1. m-hafnia, C–S defect pair (C_{O}–S_{O}), charge +4, at a 3-fold site of O, C1 symmetry, local vibrational mode: the 3rd highest of 3: PBEsol at r²SCAN's lattice (remark: its lab check passed, but had no case like this; may lie within the host's longitudinal optical band) harmonic vibrational frequency 827 cm⁻¹
2. SiO2(101) (α-cristobalite, 4.9 single silanols/nm²), band of the bend of OH bonded to Hf and Si (the lower in wavenumber of 2 such; one mode per cell) at the reacting site before the step Hf-O-H* + ZrCl4 → Hf-O-ZrCl3* + HCl (earlier: HfCl4 binds at O-H and loses Cl as HCl, then H2O replaces the grafted group's Cl with OH, releasing HCl (three times)), in-plane cell area of 1.6 nm²: rev-vdW-DF2 (remark: such values missed their lab check in r2SCAN+rVV10; less sure, as it couples to atoms that were held) harmonic frequency 498 cm⁻¹
3. (110)-oriented silicon with hydrogen surface termination outside the reaction site, band of the Si-H stretch of SiH3 bonded to Si (2 modes per cell) at the reacting site after the step Si2H6(g) → Si2H5* + H* (at two bonded surface atoms (bare Ge and bare Ge)), in-plane cell area of 1.3 nm²: PBEsol (remark: the product may have lower forms) harmonic vibrational frequency (intensity-weighted average) 2134 cm⁻¹
4. bixbyite In2O3 (Ia-3), P on In's site, charge +2, C2 symmetry, local vibrational mode: the highest of 4: r2SCAN (remark: its lab check passed, but had no case like this) harmonic vibrational frequency 962 cm⁻¹